DFT results

## a-SiC:H (42 at.% H, Si40C44H60), reaction Si-H + H2O → Si-OH + H2 of one molecule with one Si-H bond, at one 1.49 Å bond picked for a low transition state, with the attacked Si bonded to H at 1.49, C at 1.85, C at 1.93 and C at 1.97 Å, and the leaving H to 1 Si, with the molecule beside it, before it reacts
r2SCAN+rVV10 results
remark: the glass is a bond-switching model
Bader charge on the attacked Si atom: 2.67 e
atoms-in-molecules (AIM) net charge of the leaving hydrogen: -0.68 e
QTAIM charge of the molecule's O atom: -1.23 e
net atomic charge of the transferred H from Bader analysis: 0.60 e

## F adatom on OH/H-terminated Ge(100)-(2×1) (one of each per dimer, all OH on the same side of the row), coverage of 0.78 × 10¹⁴ cm⁻²
r2SCAN+rVV10 results
remark: a bond of the surface opens
shortest interfacial F-Ge bond, adsorbate F to substrate Ge: 1.80 Å
min. d(H···F), H-bond with surface O-H as the donor: 2.00 Å

## atomic H adsorbed on Si-terminated MnP-type RhSi(011) (axes b < a < c)
rev-vdW-DF2 results
nearest-neighbour H_ads–Si_surf distance: 1.50 Å

## glassy GeO2, reaction Ge-O + H2O → Ge-OH + H-O of one molecule with one Ge-O bond, attack on Ge bonded to 4 O, cleaving one typical 1.75 Å bond to O that bridges 2 Ge at 132°
r2SCAN+rVV10 results
remark: a learned potential made the glass
calculated supercell bandgap at the Γ point prior to insertion of the molecule: 3.80 eV
calculated supercell band gap at Γ with the unreacted molecule nearby: 3.38 eV

## La5Cu4P4O4Cl2 (I4/mmm), r2SCAN structure
PBEsol results
specific Sharvin conductance, (001) plane: 0.00176 ×10¹⁵ S/m²
specific Sharvin conductance, (100) plane: 0.199 ×10¹⁵ S/m²
specific Sharvin conductance, (110) plane: 0.175 ×10¹⁵ S/m²
specific Sharvin conductance, (101) plane: 0.199 ×10¹⁵ S/m²
specific Sharvin conductance, (111) plane: 0.174 ×10¹⁵ S/m²

## reaction Al(iPr-amd)(CH3)2* → Al(iPr-amd)(CH3)* + CH3* on Al/Ni-terminated NiAl(110), iPr-amd: N,N'-diisopropylacetamidinate
optB88-vdW//rev-vdW-DF2 results
remark: this method puts whole depositions too far uphill
energy change of the surface reaction, each species adsorbed on its own: -0.21 eV

## Ir (Fm-3m), free-standing 1.09 nm thick (110) film, 8 atomic layers, with 9.5 O atoms/nm² adsorbed in an ordered layer on the top face, 300 K, current along [1-10]
PBEsol on rescaled r2SCAN geometries results
remark: not checked against measurements
conductance per unit width in the ballistic limit (Fermi energy shifted by -0.2 eV): 16.9 G₀/nm
conductance per unit width in the ballistic limit (Fermi energy shifted by -0.1 eV): 19.5 G₀/nm
conductance per unit width in the ballistic limit (Fermi energy shifted by +0.1 eV): 18.4 G₀/nm
conductance per unit width in the ballistic limit (Fermi energy shifted by +0.2 eV): 18.8 G₀/nm

## orthorhombic Rh2Si (011) surface (No. 62), outer planes as cut: Rh2/Rh2/Rh2/Si2 at depths of 0.0/0.4/1.3/1.4 Å, axes: 5.5 × 3.9 × 7.4 Å
rev-vdW-DF2 results
remark: not checked against measurements
electron work function: 5.00 eV

## amorphous phase of In-Ga-Zn-O with 1:1:2 cation stoichiometry, O atom (bonded to 4 Zn; 3.39 Å from the defect) at interstitial H (charge +1; as a hydroxyl; nearest metals Ga at 2.3 Å, Zn at 2.4 Å, Zn at 2.5 Å, Zn at 2.6 Å and In at 3.1 Å)
HSE06 on r2SCAN geometries results
remark: such values missed their lab check; a learned potential made the glass; the sign means little, as η is near 1
¹⁷O quadrupole coupling constant (C_Q): 2.45 MHz

## hydroxylated monoclinic HfO2(-111), with 2.3 terminal OH and 2.3 bridging OH per nm², surface O atom (bonded to 3 Hf, and to Si of the adsorbate; 1.0 Å below the adsorbate-free surface's top heavy atom) beside intact adsorbed SiH2(NHtBu)2, coverage 0.76 per nm²
r2SCAN+rVV10 results
shortest O–Hf bond: 2.27 Å
longest O-Hf bond distance: 2.41 Å
substrate–adsorbate bond distance d(O–Si): 1.73 Å

## initially bare AlN(10-10), after adsorbing 4.3 HCl per nm², 0.93 nm² cell
r2SCAN+rVV10 results
highest occupied energy level in the top half of the slab with respect to vacuum: -7.48 eV
LUMO level of the upper half of the slab relative to vacuum: -3.20 eV

## interstitial hydrogen near the interface between amorphous Al2O3 and the underlying amorphous InGaZn4O7, depth of 4.0 Å in amorphous Al2O3 from interface 1, 1 O neighbor(s) in charge state +1, 2 Al neighbor(s) in charge state -1
HSE06 results
remark: one site in one model
M_tot (spin) for charge state +1: 0.00 μ_B
d_min of the H atom (bond to O, q = +1): 0.959 Å
q_IAO(H), charge state +1: 0.37 e